First-principles data

Crystal & Symmetry & Functional & Result \\
\hline
Fe1 Nb2 Pd1 Sn2 & I-42d, #122 & r²SCAN & nearest neighbours (Nb–Fe) 2.56 Å; nearest neighbours (Fe–Sn) 2.62 Å; nearest neighbours (Pd–Sn) 2.65 Å \\
Pd8Pt2Te & C2/m & r²SCAN & permittivity at 633 nm (ε1) -15; permittivity at 633 nm (ε2) 23 \\
Cl7 Cu2 K2 Rb1 & I4/mmm, #139 & r2SCAN+U+rVV10 & net magnetic moment 0.00 μB per atom \\
Sc1 Sn1 Ti1 & P4/nmm, #129 & r²SCAN & largest spin moment within a sphere 0.81 μB \\
Cu2 Pd1 Y2 & C2/m, #12 & r²SCAN & width of hyperbolic range 0.00 eV; mean interband ε2 from 800 to 2500 nm 40 \\
Hf1 N4 Ta1 Ti2 & P2/m, #10 & r²SCAN & nearest neighbours (Ti–N) 2.14 Å; nearest neighbours (Ta–N) 2.19 Å; nearest neighbours (Hf–N) 2.21 Å \\
Mg(HSO4)2·H2O & P21/c & r2SCAN+rVV10 & hole mass (along b) 9.6 m_e; hole mass (along a) 17 m_e \\
Ir2 Nb1 Si1 & Cmcm, #63 & r²SCAN & electrons per atom (filled shells, Ir 5d) 8.0; band centre from the Fermi level (filled shells, Ir 5d) -3.76 eV; electrons per atom (filled shells, Nb 4d) 4.2; band centre from the Fermi level (filled shells, Nb 4d) -3.18 eV; electrons per atom (filled shells, Si 3p) 2.8; band centre from the Fermi level (filled shells, Si 3p) -5.32 eV \\